{"formula": "orthorhombic Zn3PtCa4", "sg": "Pmm2", "xc": "DFT-r2SCAN", "colour CIELAB (L*)": 82, "colour CIELAB (a*)": 1, "colour CIELAB (b*)": 6, "colour CIELAB (C*)": 6}
{"formula": "monoclinic barium iridate", "sg": "C2/m", "expt.": "BaIrO3 (9R, C2/m): optical gap = 0.15 eV (single crystal, approximate, gap opening below the 180 K magnetic transition)", "xc": "DFT-HSE06", "calculated least direct gap [eV]": 0.53}
{"formula": "orthorhombic InAgCa", "sg": "Pnma", "xc": "DFT-r2SCAN", "field gradient Vzz (In) [×10²¹ V/m²]": -7.56, "field gradient's asymmetry (In)": 0.94, "quadrupole coupling size (In) [MHz]": 141, "highest NQR line (In) [MHz]": 21.8}
{"formula": "cubic GaIrGe", "sg": "F-43m", "xc": "DFT-r2SCAN", "interband ε2 (3 eV)": 10, "interband ε2 (5 eV)": 5.6}
{"formula": "tetragonal Ru5V2SiB2", "sg": "P4/mbm", "xc": "DFT-r2SCAN", "magnetisation [T]": 0.091, "spin polarisation at Fermi level [%]": 39}
{"formula": "tetragonal Ga8CuMg2", "sg": "P4/mmm", "xc": "DFT-r2SCAN", "volume [Å³ per atom]": 17.3}
{"formula": "triclinic C18H30Ag6N4O18S2", "sg": "P-1", "xc": "r²SCAN+rVV10", "electron effective mass [electron masses]": 7.80}
{"formula": "rhombohedral Ga12Ir6Ca", "sg": "R-3m", "xc": "DFT-r2SCAN", "absorption of a small sphere in water (400 to 700 nm) [μm²/μm³]": 14, "absorption of a small sphere in water (700 to 1350 nm) [μm²/μm³]": 7.4}
{"formula": "monoclinic ZnIrNi2", "sg": "Cm", "xc": "DFT-r2SCAN", "plasma frequency [eV]": 3.74, "rms Fermi velocity [×10⁵ m/s]": 2.85, "resistivity times mean free path [×10⁻¹⁶ Ω m²]": 11.4, "lowest plasma frequency [eV]": 2.53, "highest plasma frequency [eV]": 4.85, "resistivity times mean free path along best axis [×10⁻¹⁶ Ω m²]": 7.48}
{"formula": "orthorhombic AgPt2Ba2", "sg": "Immm", "xc": "DFT-r2SCAN", "colour CIELAB (L*)": 72, "colour CIELAB (a*)": -2, "colour CIELAB (b*)": 3, "colour CIELAB (C*)": 3}
{"formula": "Ho4Ir7Ge6", "sg": "Im-3m", "case": "193Ir Mössbauer spectrum", "xc": "DFT-r2SCAN", "mean isomer shift against Ir metal [mm/s]": -0.19}
{"formula": "tetragonal Ag5MgCa4", "sg": "P4/mmm", "xc": "DFT-r2SCAN", "plasma frequency [eV]": 5.80, "rms Fermi velocity [×10⁵ m/s]": 6.96, "resistivity times mean free path [×10⁻¹⁶ Ω m²]": 11.7, "lowest plasma frequency [eV]": 5.67, "highest plasma frequency [eV]": 6.05, "resistivity times mean free path along best axis [×10⁻¹⁶ Ω m²]": 11.0}
{"formula": "FeTiMoO6", "sg": "P42nm", "xc": "r²SCAN+U", "mean Bader charge (Fe) [e]": 1.60, "mean Bader charge (Ti) [e]": 2.41, "mean Bader charge (Mo) [e]": 2.92, "mean Bader charge (O) [e]": -1.16}
{"formula": "Eu2NH", "sg": "R-3m", "xc": "DFT-r2SCAN", "unscreened plasma energy of free electrons [eV]": 1.29, "least unscreened plasma energy over polarisations [eV]": 0.89, "lowest plasmon [eV]": 11.95, "sunlight absorbed by an opaque piece [%]": 73, "daylight through a 10 nm film [%]": 81, "width of hyperbolic range [eV]": 0.00}
{"formula": "rhombohedral Sn3Cu3S8", "sg": "R-3m", "xc": "DFT-r2SCAN", "magnetic moment [μB per atom]": 0.07}
{"formula": "trigonal AlNiAgF6", "sg": "P-31c", "xc": "r²SCAN+U", "electrons per atom (filled shells, Ag 4d)": 10, "band centre from the valence band top (filled shells, Ag 4d) [eV]": -0.55, "electrons per atom (filled shells, Ni 3d)": 8.1, "band centre from the valence band top (filled shells, Ni 3d) [eV]": -3.05, "electrons per atom (filled shells, Al 3p)": 0.5, "band centre from the valence band top (filled shells, Al 3p) [eV]": -5.81}
{"formula": "tetragonal CrKCl2F", "sg": "P4/mmm", "xc": "r²SCAN+U", "states at the Fermi level per eV per atom of its element (Cr 3d)": 0.14, "states at the Fermi level per eV per atom of its element (Cl 3p)": 0.021, "states at the Fermi level per eV per atom of its element (F 2p)": 0.003}
{"formula": "monoclinic Cr5NaS8", "sg": "Cm", "xc": "DFT-HSE06", "calculated band gap [eV]": 2.15}
{"formula": "monoclinic SrLiC3O3N3", "sg": "C2/c", "xc": "DFT-r2SCAN", "quadrupole coupling size (Sr) [MHz]": 37.8, "highest NQR line (Sr) [MHz]": 5.93}
{"formula": "tetragonal SrGe2As2", "sg": "P42mc", "xc": "r²SCAN+rVV10 shifted to the HSE06 gap", "refractive index at long wavelengths": 3.48, "electronic permittivity": 12.1, "refractive index at 589 nm": 4.66, "birefringence at long wavelengths": 0.389, "birefringence at 589 nm": 0.757, "onset of direct absorption at 1 per μm [eV]": 1.50}
{"formula": "monoclinic AlAgP2Se6", "sg": "C2", "xc": "r²SCAN+rVV10", "electron mass within layers [m_e]": 0.21, "electron density of states mass [m_e]": 0.29, "effective density of conduction states at 300 K [per cm³]": 3.9e+18, "distance to the next conduction band [eV]": 0.70, "hole mass [m_e]": 0.67, "hole mass within layers [m_e]": 0.59}
{"formula": "monoclinic BiBa5At5", "sg": "C2/m", "xc": "r²SCAN+rVV10", "plasma frequency [eV]": 2.43, "rms Fermi velocity [×10⁵ m/s]": 4.79, "resistivity times mean free path [×10⁻¹⁶ Ω m²]": 41.1, "lowest plasma frequency [eV]": 2.02, "highest plasma frequency [eV]": 2.93, "resistivity times mean free path along best axis [×10⁻¹⁶ Ω m²]": 29.8}
{"formula": "cubic AlRhFeZr", "sg": "F-43m", "xc": "DFT-r2SCAN", "energy above hull [meV/atom]": 93, "cohesive energy [eV/atom]": 5.46, "density [g/cm³]": 7.80}
{"formula": "monoclinic C7H9Cl2GaN", "sg": "C2/m", "xc": "DFT-r2SCAN", "r2SCAN gap without the coupling [eV]": 3.37}